First-principles data

[DFT-LDA] vacancy-compensated Sb-doped Pca2₁ Hf0.5Zr0.5O2, Sb on 6.25% of cation sites and vacancies on 1.56% of O sites, stress-free, one quasi-random Hf15Zr15Sb2O63 cell, single domain, axis 1 the long one and 3 along the polarization as counted from fluorite (remark: not checked against measurements): elastic tensor component C44 = 87 GPa, elastic tensor component C55 = 90 GPa, elastic tensor component C66 = 122 GPa
[DFT (r2SCAN)] amorphous In-Ga-Zn oxide (In:Ga:Zn = 1:1:4), O atom (bonded to 1 Ga and 3 Zn; 3.53 Å from the defect) at interstitial H (charge -1; as H on metal; nearest metals Zn at 1.7 Å, Zn at 1.8 Å, Zn at 2.4 Å, Zn at 2.6 Å and Zn at 2.6 Å) (remark: not checked against measurements; a learned potential made the glass; usually not the lowest form at this charge; without the cell's charged background, about 0.2 eV higher per unit of positive charge; with the core hole its sign may differ): initial-state O 1s core-level shift (CLS) from the mean O binding energy in the defect-free film = 0.24 eV, initial-state oxygen 1s core-electron binding energy minus that of the same atom without the defect = -0.03 eV
[hybrid DFT (HSE06)] Si DB with three C nearest neighbours near the interface of SiO2/4H-SiC, polar faces, 0.8 Å into the 4H-SiC from interface 1, the Si face, (0001), of 4H-SiC against SiO2 (remark: one site in one model; this method failed its lab check): vertical (0 → -1) level relative to the valence band maximum of 4H-SiC = 3.55 eV, energy gained by relaxing the defect in charge state -1 from the geometry of charge state 0 = 0.49 eV, vertical (-1 → 0) level relative to the valence band maximum of 4H-SiC = 2.28 eV, energy gained by relaxing the defect in charge state 0 from the geometry of charge state -1 = 0.78 eV, 1D configuration coordinate offset ΔQ, charge states 0/-1 = 1.9 amu^½ Å
[hybrid DFT (HSE06)] alpha-alumina in R-3c, F_O-v_O, in its lowest form at each charge (remark: not checked against measurements): lowest principal value of the elastic dipole tensor for q = -1, E_F = E_VBM (positive = expansive) = 5.8 eV, intermediate principal value of the elastic dipole tensor (positive = expansive) for charge state -1, Fermi level at the VBM = 11.0 eV, P_1 in the -1 charge state for E_F = E_v (elastic dipole principal values ordered P_1 ≥ P_2 ≥ P_3, positive for dilatation of the crystal) = 25.5 eV
[rev-vdW-DF2//r²SCAN+rVV10] siloxane-bridged α-quartz SiO2(0001) with 2.8 HCl/nm² adsorbed on the bare surface, removal of one surface atom as H2O(g), 1.44 nm² cell (remark: not checked against measurements; a rebuilt layer, which a real surface needn't reach; an upper bound): minimum removal energy over the sites sampled, any ligands coming from the surface = 1.34 eV
[DFT (r2SCAN)] Ru/TaN/Ru junction in which hcp Ru(0001) electrodes sandwich 7 atomic planes of rock-salt TaN(111) with Ta termination, listed from the bottom up, matched at 4:3:4 surface cells, strained by up to 0.3%, each crystal's close-packed rows turned from the last one's by 30° then 30° (remark: an idealized interface): interlayer spacing between the lower Ru and the TaN = 2.21 angstrom, d_min(Ru-N) between the bottom Ru and the TaN = 3.63 angstrom, d_min(Ru-Ta) between the bottom Ru and the TaN = 2.45 angstrom
[DFT (r2SCAN)] C at an interstitial site in the Σ3(111)[1-10] symmetric tilt grain boundary of bcc Mo, one C atom per 0.17 nm² of boundary, pulled along its normal at 0 K with the lateral lattice held, 30-site bicrystal 4.5 Å across at its narrowest with boundaries 14 Å apart, strain counted from the clean bicrystal's length, tension positive (remark: a rearranged structure's, as it has already given way in part): normal stress σ_n (ε = 18%) = 32.8 GPa, normal stress σ_n (ε = 21%) = 35.2 GPa, normal stress σ_n (ε = 24%) = 37.7 GPa, normal stress σ_n (ε = 25.5%) = 38.6 GPa
[r²SCAN on r²SCAN+rVV10 geometries] BPSG oxide with atomic ratios B/Si = 3/14 and P/Si = 2/14 (simulation cell Si28B6P4O75), reaction Si-O + NH3 → Si-NH2 + H-O of one molecule with one Si-O bond, at one 1.64 Å bond picked as typical, with the attacked Si bonded to 4 O, and the leaving O to 2 Si at an angle of 128° to the bond (remark: not checked against measurements; the glass is a bond-switching model; other bonds change too): reactant complex energy with respect to the isolated molecule and the empty glass = -0.72 eV
[DFT (r2SCAN)] Al substituting for Cu at the metastable form of the coincidence interface of Al-terminated θ-CuAl2(001) with Ta-terminated WC-type TaN(0001), substituting for Cu 2.8 Å from the interface plane, one antisite atom per 1.08 nm², matched at 3:15 surface cells, rotated by 15°, TaN strained by 0.1% and -3.7% (remark: not checked against measurements; an idealized interface, with no sites tried inside the TaN; the clean interface may be only metastable): solute segregation energy, referenced to a substitutional site in bulk CuAl2 (negative values favour segregation) = 0.16 eV
[B3LYP-D4/C-PCM] intermediate in the aqueous cleavage of the Si-C bond of Si(OH)3-CH3 (a cluster model of a low-k organosilicate) by OH⁻ with N(CH3)4⁺, 3 further explicit waters, etchant at 1 mol/L, its parts already together, associative path; at this point: adduct: r(Si–C_leaving) = 1.888 angstrom
[r²SCAN+rVV10] AlCl3 adsorbed on fluorinated hexagonal La2O3(0001), with 15.0 F per nm², coverage 0.83 per nm², intact (remark: one of several forms of this termination; the surface is metastable, as it has a lower form; a bond of the surface opens): minimum Cl-La distance between adsorbate Cl and surface La = 3.09 angstrom, minimum Al-F distance between adsorbate Al and surface F = 1.84 angstrom, largest Al-Cl bond length change upon adsorption = 0.321 angstrom
[RPBE//r²SCAN+rVV10] bare Al(111) facet, reaction MoOCl4 → MoOCl3* + Cl* (dissociative adsorption), 1.10 nm² cell (remark: r2SCAN+rVV10 missed its lab check on barriers; a lower path may exist; a structure isn't fully relaxed): relative energy of the transition state (zero = separated reactants) = -1.07 eV, backward reaction barrier = 0.68 eV